Calculated properties

Zr2TiSSe5 [Cm] by DFT (LDA) → density of electronic states g(E) within roughly 0.2 eV on either side of the Fermi level 0.113 states/eV per atom
Cs$_{2}$Ag$_{2}$CrO$_{4}$ [C2/m, monoclinic] by DFT (r2SCAN) → calculated band gap on the k-point mesh, which may exceed the true gap (0 if below 0.1 eV) 0.00 eV
GeSi$_{5}$ [Imm2, orthorhombic] by GFN1-xTB (tight binding) (remark: doubtful) → m$_{e}$* 0.35 m_0
ordered Sc$_{0.4}$Ga$_{0.2}$Al$_{0.4}$N [R3m, rhombohedral], cell parameters taken from In$_{2}$GaAl$_{2}$N$_{5}$ by DFT (PBEsol) → harmonic mean of the directional hole effective masses 0.708 m_0
FeCo [C2/m], on the lattice of RuCo by DFT (PBEsol) → magnetization M 2.23 μB per atom [experiment: unstrained FeCo (CuZn type, Pm-3m): saturation moment per atom 2.35 μB (0 K, ordered state)]
Fe$_{2}$GeS$_{2}$Se [Pc, monoclinic], -2.4% strain along [001], no Poisson relaxation by GLLB-SC → m$_{e}$* 0.99 m_0
NbSiC$_{2}$ [P3m1, trigonal] by PET-MAD-S 1.6 (machine-learned potential) → atomic volume 12.2 Å³/atom
PbSi5N8 [R-3m], +3% biaxial strain in the (0001) plane by DFT (PBEsol) (remark: without LO-TO splitting) → highest-frequency Γ mode without LO–TO splitting 810 cm^-1